Calculated properties

extra O atom at an interstitial site near the amorphous SiO<sub>2</sub>/amorphous InGaZnO<sub>4</sub> interface, inside the amorphous InGaZnO<sub>4</sub> film, 3.0 Å off interface 2, +1 state bonded to 1 indium and 1 oxygen, -2 state bonded to 3 indium by hybrid DFT (HSE06) (remark: one site in one model; this method missed its lab check) -> A<sub>iso</sub>(17O) of the atom with the highest spin population, q = -1 -59.0 MHz
extra O atom at an interstitial site near the amorphous HfO<sub>2</sub>/amorphous InGaZn<sub>4</sub>O<sub>7</sub> interface, inside the amorphous HfO<sub>2</sub> film, 4.3 Å off interface 1, +2 state bonded to 2 hafnium and 1 oxygen, -2 state bonded to 3 hafnium by hybrid DFT (HSE06) (remark: one site in one model; this method missed its lab check) -> A<sub>iso</sub>(17O) of the atom with the highest spin population, q = +1 -50.0 MHz
extra O atom at an interstitial site near the amorphous Al<sub>2</sub>O<sub>3</sub>/amorphous InGaZn<sub>4</sub>O<sub>7</sub> interface, z = 5.4 Å into a-Al<sub>2</sub>O<sub>3</sub> (z = 0 at interface 2), nearest bonded atoms 1 O at q = +2 and 4 Al at q = -2 by hybrid DFT (HSE06) (remark: one site in one model; this method missed its lab check) -> A<sub>iso</sub>(17O) of the atom with the highest spin population, q = +2 -44.1 MHz
O_i point defect near the SiO<sub>2</sub>-on-Si<sub>3</sub>N<sub>4</sub> interface, depth of 5.5 Å in amorphous SiO<sub>2</sub> from interface 1, 2 Si neighbor(s) in charge state 0, 2 Si neighbor(s) in charge state -2 by hybrid DFT (HSE06) (remark: one site in one model; this method missed its lab check) -> A<sub>iso</sub>(17O) of the atom with the highest spin population, q = -1 -45.9 MHz
near-interface carbon interstitial in SiO<sub>2</sub>/4H-SiC(11-20), within the a-SiO<sub>2</sub> film, 2.2 Å away from interface no. 1, (1 O, 1 Si)-coordinated at net charge +2, (1 O, 2 Si)-coordinated at net charge -2 by hybrid DFT (HSE06) (remark: one site in one model; this method missed its lab check) -> A<sub>iso</sub>(17O) of the atom with the highest spin population, q = +1 -28.6 MHz
O vacancy with added Cl near the interface of orthorhombic Hf0.5Zr0.5O2(100) on amorphous SiO2, orthorhombic Hf<sub>0.5</sub>Zr<sub>0.5</sub>O<sub>2</sub> side, distance to interface 1 = 0.3 Å by hybrid DFT (HSE06) (remark: one site in one model; this method missed its lab check) -> A<sub>iso</sub>(17O) of the atom with the highest spin population, q = +2 -122.8 MHz
extra O atom at an interstitial site near the amorphous HfO<sub>2</sub>/amorphous In<sub>3</sub>GaZn<sub>2</sub>O<sub>8</sub> interface, 0.9 Å into the amorphous HfO2 from interface 1, bonded to 2 Hf + 1 O at charge +1, bonded to 1 Hf + 1 In + 1 Zn at charge -2 by hybrid DFT (HSE06) (remark: one site in one model; this method missed its lab check) -> A<sub>iso</sub>(17O) of the atom with the highest spin population, q = +1 -52.8 MHz
V_In–3H complex near the a-Al<sub>2</sub>O<sub>3</sub>/bixbyite In<sub>2</sub>O<sub>3</sub>(001) interface, 3.7 Å away from interface 1, within the bixbyite In<sub>2</sub>O<sub>3</sub> by hybrid DFT (HSE06) (remark: one site in one model; this method missed its lab check) -> A<sub>iso</sub>(17O) of the atom with the highest spin population, q = +1 -48.5 MHz
dangling bond on an O atom bonded to two Al, near the interface between amorphous Al<sub>2</sub>O<sub>3</sub> and 1L MoS<sub>2</sub>, d<sub>int</sub> = 1.7 Å (in a-Al<sub>2</sub>O<sub>3</sub>, from interface #1) by HSE06+D3(BJ) (remark: one site in one model; this method missed its lab check) -> A<sub>iso</sub>(17O) of the atom with the highest spin population, q = 0 -47.3 MHz